Ba2Br5 (#72) (-2.25% equibiaxial strain in (001), other strain components zero) was studied in r²SCAN (remark: without LO-TO splitting), where its top zone-centre optical mode equals 153 1/cm.